DFT results

compound; symmetry; system; functional; remark; result
hydroxylated α-Al2O3(0001), with 15.3 bridging OH per nm²; -; band of the C-H stretch of CH bonded to two C and Ru (5 modes per cell) at the reacting site after the step O-H* + RuCp2 → O-Ru(C5H5)* + CpH, 1.4 nm² cell; r2SCAN+rVV10; "such values missed their lab check in r2SCAN+rVV10; the product may have lower forms"; "lowest harmonic frequency in the band 3168 cm^-1; harmonic wave number of the uppermost mode in the band 3209 cm^-1"
atom of chlorine bound to the silicon-terminated (110) face of Mo₃Si already covered with 8.9 oxygen atoms per square nanometer; -; 1.35 nm² surface supercell; rev-vdW-DF2; "the surface itself rearranges; the layer has a lower arrangement that the search missed"; "net Bader charge of the adsorbate -0.73 e; change in surface work function after adsorption 0.13 eV; highest harmonic wavenumber of the adsorbate 333 cm^-1"
second intermediate in the aqueous oxidation of the Si-Si bond of SiH2(NH2)-SiH3 (a cluster model of silicon-rich nitride) by HO2⁻; -; "3 further explicit waters, etchant at 1 mol/L, multistep oxidation; at this point: adduct"; B3LYP-D4/C-PCM; -; "Si-Si bond distance (bond to the leaving group) 2.377 Å; internuclear separation R(Si–O) of the new bond 1.867 Å; bond angle between the newly attached and departing groups 85 degrees"
Si(110), with one H on each top Si atom; -; etch step (*Si)(*SiH)2SiBr + HBr(g) → (*SiH)2SiBr2 + *SiH (HBr breaking the Si-Si back bond), 1.25 nm² cell; r2SCAN+rVV10; its k-points omit Γ, so the gap may be too wide; "slab valence band maximum (VBM) including surface states, relative to vacuum, before reaction -5.47 eV; lowest unoccupied orbital energy of the initial slab on the absolute vacuum scale -3.39 eV"
chlorine adatom on oxygen-precovered ruthenium (0001) (9.8 × 10¹⁴ O atoms/cm²); -; 1.02 nm² surface supercell; optB88-vdW//rev-vdW-DF2; the same calculation in rev-vdW-DF2 missed its lab check on clean surfaces; "adsorption energy (negative values indicate binding) -3.13 eV; E_ads − E_ads(clean surface), positive if weaker 0.80 eV"
OH-terminated α-cristobalite SiO₂(101) bearing 4.9 single Si–OH groups per square nanometer; -; adsorbed product of the step O-Zr(NMe2)3* + H → O-Zr(NMe2)2(NMeCH2)* + H2 (earlier: Zr(NMe2)4 binds at O-H and loses NMe2 as HNMe2), coverage 0.61 × 10¹⁴ cm⁻²; r2SCAN on r2SCAN+rVV10 geometries; the product may have lower forms; ΔE_vac (adsorbate-covered minus adsorbate-free surface) -0.38 eV
CaMgSi₂O₆ in non-crystalline form; -; reaction Mg-O + HF → Mg-F + H-O of one molecule with one Mg-O bond, cleavage of one 1.9 Å bond chosen for a low-lying transition state, between an attacked Mg bonded to 4 O and a leaving O bonded to 1 Si and 1 Mg with a bond angle of 141°; r2SCAN+rVV10; "this method missed its lab check on reaction energies; a learned potential made the glass; other bonds change too; the search is unsure in glasses with a metal; the molecule falls apart with no barrier; the attacked bond doesn't fully break"; product-state energy with the free molecule plus empty glass as the zero of energy (negative = more stable) -1.25 eV
2H-MoS2; P63/mmc; F on S's site next to O on S's site, 2H polytype, at the measured lattice, charge -1, atom: Mo with 1 O at 2.06 Å, 1 F at 2.14 Å and 4 S at 2.38 to 2.41 Å, 2.1 Å from the defect; HSE06 ΔSCF on r2SCAN geometries; such values missed their lab check, which had only other elements; Mo 3d binding energy shift with respect to the pristine bulk -0.25 eV
amorphous gallium zinc oxide with an atomic Ga:Zn ratio of 2:1; -; "O atom (bonded to 1 Ga and 2 Zn; 3.18 Å from the defect) at an O vacancy holding one H (charge +1; as H on metal; the missing O was bonded to 2 Ga and 1 Zn; nearest metals Ga at 1.6 Å, Zn at 1.9 Å, Ga at 2.1 Å, Zn at 3.4 Å and Zn at 3.7 Å)"; r²SCAN; "such values missed their lab check; a learned potential made the glass"; "C_Q (e²qQ/h) of ¹⁷O 3.37 MHz; η (EFG) 0.88"
RuAl; Pm-3m; randomly distributed W_Al substitutional defects, Al-site fraction 24%, overall site fraction 11.8/100, no phonons, direction-averaged; PBEsol + Kubo-Greenwood; -; "residual (zero-temperature) resistivity 122 micro-ohm cm; concentration-normalised residual resistivity of the defects 10 μΩ cm per % of sites"
clean Cu₂O(111); -; Ru atom (bonded to 10 C) of intact adsorbed Ru(EtCp)2, coverage 0.81 × 10¹⁴ cm⁻²; PBEsol ΔSCF on r2SCAN+rVV10 geometries; "its lab check passed, but had no case like this; another termination may be more stable; the surface is metastable, as it has a lower form; its calibration, in a metal, may not carry over; less sure, as electrons probably drifted into a level that the hole pulls down; less sure for a transition metal in a compound"; EB(Ru 3d5/2) (adsorbate-free surface E_vac = 0, calibrated to one experimental line) 285.47 eV
the gas-phase abstraction SnCl2 + SiCl3 → SnCl + SiCl4; -; -; ωB97X-D3(BJ); -; "length of the first reactant's tin–chlorine bond undergoing reaction 2.35 Å; MBO(Sn–Cl) for the reacting bond in the first reactant 1.01; Sn Hirshfeld charge (first reactant) 0.49 e"
amorphous In-Ga oxide (In:Ga = 1:5); -; "In atom (neighbours O at 2.01, 2.05, 2.12, 2.14 and 2.35 Å; nearest metal Ga at 2.99 Å; 5.05 Å from the defect) at an O vacancy with one H 3.1 Å away (charge 0; as a hydroxyl; the missing O was bonded to 1 In and 2 Ga; the metals nearest to the vacant site are Ga at 1.5 Å, Ga at 1.5 Å, Ga at 3.0 Å, In at 3.0 Å and In at 3.4 Å)"; HSE06 on r2SCAN geometries; "a learned potential made the glass; this form is never the stable one in HSE06"; "s-projected atomic spin population (PAW sphere) 0.008 electrons; p spin population ρp inside the atom's PAW sphere 0.000 electrons; d-projected spin population within the atomic PAW sphere 0.002 electrons"
gas-phase reaction Hf(CH3O)3Cp + SiH(OSiH3)3 → Hf(Si(OSiH3)3)(CH3O)3 + CpH; -; "second reactant: a molecular model of a hydride; surface modeled: silica"; ωB97M-V//ωB97X-D3(BJ); "not checked against measurements; another of the model's groups binds in the highest saddle, which may lie too low"; activation enthalpy ΔH‡ at 298 K for the singlet pathway from isolated reactants 230.0 kJ/mol
Br adsorbed on the clean m-ZrO₂(-111) surface; -; coverage of 0.75 × 10¹⁴ cm⁻²; ωB97M-V//r2SCAN+rVV10; not checked against measurements; "E_ads (negative for stable adsorption) -0.92 eV; ΔE_ads relative to ½ Br₂(g) 0.10 eV"
melt-quenched amorphous InGaZnO₄ (quench rate 3 K/ps); -; "Ga atom (neighbours O at 1.84, 1.87 and 1.89 Å; H at 1.52 Å; nearest metal Zn at 2.97 Å; 1.52 Å from the defect) at an O vacancy with one H 3.7 Å away (charge -1; as H on metal; the missing O was bonded to 1 In, 1 Ga and 2 Zn; the metals nearest to the vacant site are Ga at 1.2 Å, Ga at 1.7 Å, Ga at 2.8 Å, Zn at 3.0 Å and In at 3.3 Å)"; HSE06 on r2SCAN geometries; "such values missed their lab check; a learned potential made the glass; it may ionize in a larger cell; metals trap two of the electrons, and in HSE06 such forms are almost never as stable as charge +1"; "⁷¹Ga C_Q -29.0 MHz; η (EFG) 0.84"